{"formula": "HfTi4Mn", "sg": "C2/m", "case": "-3.6% biaxial strain in the (001) plane", "xc": "MACE-MPA-0 (machine-learned potential)", "min. optical phonon freq. at Γ (imag. as negative) [cm⁻¹]": 94.24}
{"formula": "Rb3Ag3Sb2", "sg": "R-3m", "case": "on the lattice of Cs3Ag3Sb2", "xc": "r2SCAN", "min. optical phonon freq. at Γ (imag. as negative) [cm⁻¹]": 25.39, "⟨ε_∞⟩": 6.330, "directionally averaged long-wavelength refractive index": 2.516}
{"formula": "2H-TaS2", "sg": "P63/mmc", "case": "+3% uniaxial strain along [11-20]", "xc": "HSE06+D3(BJ)", "min. optical phonon freq. at Γ (imag. as negative) [cm⁻¹]": 33.27}
{"formula": "Y3Au2Ga", "sg": "P4/mmm", "case": "+1.5% uniaxial strain along [100], other dimensions held", "xc": "MACE-MPA-0 (machine-learned potential)", "min. optical phonon freq. at Γ (imag. as negative) [cm⁻¹]": 38.77}
{"formula": "HfPd5", "sg": "Cmmm", "xc": "PBEsol", "min. optical phonon freq. at Γ (imag. as negative) [cm⁻¹]": 115.4}
{"formula": "ordered Ti0.5Hf0.5Ga0.5Al0.5", "sg": "Pmmm", "case": "on the lattice of TiNbGaAl", "xc": "MACE-MPA-0 (machine-learned potential)", "min. optical phonon freq. at Γ (imag. as negative) [cm⁻¹]": 134.6}
{"formula": "CaLaAsS", "sg": "R3m", "xc": "PET-OMAD-S (machine-learned potential)", "min. optical phonon freq. at Γ (imag. as negative) [cm⁻¹]": 115.9}
{"formula": "MoNi5", "sg": "Cmmm", "case": "at 2 GPa", "xc": "EAM (force field)", "min. optical phonon freq. at Γ (imag. as negative) [cm⁻¹]": 169.0}
{"formula": "In2Ga2Al3As7", "sg": "R3m", "xc": "PET-OMat-S (machine-learned potential)", "min. optical phonon freq. at Γ (imag. as negative) [cm⁻¹]": 30.10, "average lattice thermal conductivity at 300 K [W/mK]": 14.62, "κ_ph(300 K) perpendicular to the c axis [W/mK]": 17.78, "c-axis lattice thermal conductivity at 300 K [W/mK]": 8.293, "average lattice thermal conductivity of the isotopically pure crystal at 300 K [W/mK]": 14.69}
{"formula": "ordered In0.5Ga0.5Sb0.5P0.5", "sg": "P4/nmm", "xc": "PET-MAD-S 1.6 (machine-learned potential)", "min. optical phonon freq. at Γ (imag. as negative) [cm⁻¹]": 41.01}
{"formula": "Ta2TiCo9", "sg": "P-3m1", "case": "+3% biaxial strain in the (0001) plane, other dimensions held", "xc": "PET-MAD-S 1.6 (machine-learned potential)", "min. optical phonon freq. at Γ (imag. as negative) [cm⁻¹]": 100.4}
{"formula": "Y4Bi3Sb", "sg": "Cmmm", "xc": "PBEsol", "min. optical phonon freq. at Γ (imag. as negative) [cm⁻¹]": 51.74}
{"formula": "iodine pentafluoride", "sg": "Cmc21", "xc": "LDA", "min. optical phonon freq. at Γ (imag. as negative) [cm⁻¹]": -60.02}
{"formula": "monocalcium aluminate", "sg": "P21/m", "case": "+1.6% biaxial strain in the (001) plane", "xc": "SevenNet-0 (machine-learned potential)", "min. optical phonon freq. at Γ (imag. as negative) [cm⁻¹]": 118.0}
{"formula": "Li2AuCl", "sg": "Fm-3m", "xc": "PET-OMat-S (machine-learned potential)", "min. optical phonon freq. at Γ (imag. as negative) [cm⁻¹]": -47.70}
{"formula": "ordered BeZn2Se2S0.5Te0.5", "sg": "P1", "xc": "PBEsol", "min. optical phonon freq. at Γ (imag. as negative) [cm⁻¹]": 61.66, "⟨ε_∞⟩": 7.032, "directionally averaged long-wavelength refractive index": 2.652}
{"formula": "ordered In0.25Ga0.75P0.5Sb0.5", "sg": "P-4m2", "xc": "r2SCAN", "min. optical phonon freq. at Γ (imag. as negative) [cm⁻¹]": 52.97}
{"formula": "TlSbF4", "sg": "C2", "case": "+2% biaxial strain in the (001) plane, other dimensions held", "xc": "HSE06", "min. optical phonon freq. at Γ (imag. as negative) [cm⁻¹]": 35.33}
{"formula": "Rb2K2CdBi2", "sg": "R-3m", "xc": "PET-OMat-S (machine-learned potential)", "min. optical phonon freq. at Γ (imag. as negative) [cm⁻¹]": 21.31}
{"formula": "Fe2Co3Sn", "sg": "P-3m1", "case": "on the lattice of Fe2Co3Ge", "xc": "SevenNet-l3i5 (machine-learned potential)", "min. optical phonon freq. at Γ (imag. as negative) [cm⁻¹]": 57.30}
{"formula": "TiPtNiZn", "sg": "I-4m2", "case": "-2.25% uniaxial strain along [100]", "xc": "SevenNet-0 (machine-learned potential)", "min. optical phonon freq. at Γ (imag. as negative) [cm⁻¹]": 83.39}
{"formula": "NaCuC2", "sg": "P4/mmm", "case": "+1% uniaxial strain along [100]", "xc": "r²SCAN+D4", "min. optical phonon freq. at Γ (imag. as negative) [cm⁻¹]": 99.87}
{"formula": "TiNbC", "sg": "I41md", "xc": "PBEsol", "min. optical phonon freq. at Γ (imag. as negative) [cm⁻¹]": 183.0, "ρ_ph(300 K) in the ab plane [μΩ·cm]": 33.35, "e-ph resistivity at 300 K (I ∥ c) [μΩ·cm]": 39.69, "electron-phonon coupling strength λ": 0.417, "electron mean free path at 300 K [nm]": 3.917}
{"formula": "Ni4SnSiO8", "sg": "F-43m", "case": "at 8 GPa", "xc": "HSE06", "min. optical phonon freq. at Γ (imag. as negative) [cm⁻¹]": 154.1}